First-principles data

Zn$_7$Ge(SH)$_8$Cl$_8$ (P1); DFT-r2SCAN; hole polaron level above the VBM 1.94 eV; E$_{ST}$(h⁺) 0.75 eV
Mg(CN)$_2$ (P$\bar{4}$3m); DFT-r2SCAN; E$_f$ -0.14 eV per atom
In$_7$AsP$_6$ (Cmc2$_1$); r2SCAN+rVV10; rigidity modulus 32 GPa; Young modulus 84 GPa
Hf4C2S3 (R3m); DFT-r2SCAN; crystallographic density D$_x$ 9.19 g cm⁻³; signed distance to the hull of all other phases (positive above) 93 meV atom⁻¹; cohesive energy per atom 6.96 eV per atom; DOS at the Fermi level 0.50 per eV per atom
Rb$_8$WP$_4$ (Fd$\bar{3}$m); DFT-HSE06; calculated E$_g$ 0.00 eV
V$_2$Mn (P$\bar{3}$m1); DFT-r2SCAN; magnetic moment 0.00 μ_B/atom
BaPd5 (P6/mmm), (21-32) surface; DFT-r2SCAN; E$_{surf}$ 1.31 J/m2
Ca$_4$As$_2$Se (R$\bar{3}$m); DFT-r2SCAN; E$_f$ -1.59 eV per atom
Y$_3$Ni$_2$RhSb$_3$ (Imm2); DFT-PBEsol; volume per atom 21.3 Å³ per atom
Li$_8$HfO$_6$ (R$\bar{3}$); DFT-r2SCAN; rigidity modulus 74 GPa; Young modulus 180 GPa
MAX-phase Zr$_2$InN, H$_\text{i}$ defect; DFT-r2SCAN; binding energy of a single interstitial H atom -0.08 eV; effective volume of one added hydrogen atom 1.4 Å3; net cell magnetic moment change ΔM for one added H atom 0.00 Bohr magnetons
Tm$_2$Ni$_2$O$_7$ (Fd$\bar{3}$m); r2SCAN+U; volume per atom 10.4 Å³ per atom
antiperovskite Mg$_3$BiN; DFT-r2SCAN; crystallographic density D$_x$ 5.82 g cm⁻³; signed distance to the hull of all other phases (positive above) -10 meV atom⁻¹; cohesive energy per atom 3.08 eV per atom
Ca$_2$LaCd$_2$Ge$_2$O$_8$(AsO$_4$) (Ibca); DFT-r2SCAN; rigidity modulus 46 GPa; Young modulus 123 GPa
Ta$_2$O$_5$ (tantalum pentoxide) (C2/m); DFT-r2SCAN; crystallographic density D$_x$ 8.04 g cm⁻³; signed distance to the hull of all other phases (positive above) 41 meV atom⁻¹; cohesive energy per atom 7.35 eV per atom; vs lab value: Ta2O5 (phase not stated): density = 8.2 g/cm³ (given as specific gravity); Ta2O5 (rhombic): cohesive energy = 7.1745 eV per atom (0 K)
BaSc8As4Se6 (P2/m); DFT-PBEsol; volume per atom 22.7 Å³ per atom